the reaction of H3PO4 with the gallium silicate model compound Ga(OH)2(H2O)-OSi(OH)3 to break the Ga–O bond under aqueous conditions (3 additional explicit water molecules, 1 M etchant, pathway in which the metal first binds the incoming group) was studied in r2SCAN-D4/SMD//B3LYP-D4 (remark: this method missed its lab check; includes the metal's uptake of water; the metal may hold too few waters; forms with a further bridge, which can be much lower, were left out), where its relative Gibbs energy of the post-reaction complex (25 °C, separated reactants as zero) equals -38.2 kJ mol⁻¹.
the aqueous cleavage of the Si-N bond of Si(OSiH3)2(NH2)-NHSiH3 (a cluster model of silicon oxynitride) by F⁻ with NH4⁺ (3 further explicit waters, etchant at 1 mol/L, its parts already together, associative path) was studied in ωB97M-V/SMD//B3LYP-D4 (remark: this method missed its lab check), where its relative Gibbs energy of the post-reaction complex (25 °C, separated reactants as zero) equals -29.0 kJ mol⁻¹.
Within PBE0-D3(BJ)/SMD//B3LYP-D4, the aqueous cleavage of the Si-O bond of Si(NH2)(OH)2-OSiH3 (a cluster model of silicon oxynitride) by HF with HCl (3 further explicit waters, etchant at 1 mol/L, its parts already together, associative path) (remark: this method missed its lab check) is found to have a relative Gibbs energy of the post-reaction complex (25 °C, separated reactants as zero) of -33.4 kJ mol⁻¹.
the aqueous cleavage of the Zr-O bond of Zr(OH)F2-OZr(OH)3 (a cluster model of ZrO2) by HF2⁻ (3 further explicit waters, etchant at 1 mol/L, a path on which the metal first binds the new group) was studied in r2SCAN-D4/SMD//B3LYP-D4 (remark: this method missed its lab check; includes the metal's uptake of water; the metal may hold too few waters; forms with a further bridge, which can be much lower, were left out), where its relative Gibbs energy of the post-reaction complex (25 °C, separated reactants as zero) equals -151.4 kJ mol⁻¹.
the aqueous cleavage of the Si-O bond of Si(OH)3-OB(OH)3⁻ (a cluster model of borosilicate glass) by two HF (3 further explicit waters, etchant at 1 mol/L, its parts already together, associative path) was studied in ωB97M-V/C-PCM//B3LYP-D4 (remark: this method missed its lab check), where its relative Gibbs energy of the post-reaction complex (25 °C, separated reactants as zero) equals -30.3 kJ mol⁻¹.
Within ωB97M-V/C-PCM//B3LYP-D4, the aqueous cleavage of the Si-O bond of SiF-O at a corner of the prism Si6O9, on the edge between its two triangles, whose other corners bear H (a cluster model of SiO2) by water (helped by H3PO4) (explicit solvation by 3 further H2O, 1 mol dm⁻³ etchant, by an associative mechanism) (remark: this method missed its lab check) is found to have a relative Gibbs energy of the post-reaction complex (25 °C, separated reactants as zero) of 20.4 kJ mol⁻¹.
Within ωB97M-V/SMD//B3LYP-D4, the cleavage of the Si–Si bond in the Si cluster model SiH2(SiH3)-SiH3 by aqueous F⁻ (explicit solvation by 4 further H2O, 1 mol dm⁻³ etchant, by an associative mechanism) (remark: this method missed its lab check) is found to have a relative Gibbs energy of the post-reaction complex (25 °C, separated reactants as zero) of -31.3 kJ mol⁻¹.
the oxidation of the Ge–Ge bond in the Ge model cluster GeH2(OH)-GeH3 by aqueous H2SO5 (microsolvated by 3 additional waters, 1 M etchant with its components preassociated, oxidation via a stepwise route) was studied in PBE0-D3(BJ)/SMD//B3LYP-D4 (remark: this method missed its lab check), where its relative Gibbs energy of the post-reaction complex (25 °C, separated reactants as zero) equals -371.8 kJ mol⁻¹.